Simulation summary

r2SCAN meta-GGA predicts that Ba3Sc2Te2O12 (P-6m2) has a B_0 of 96 GPa.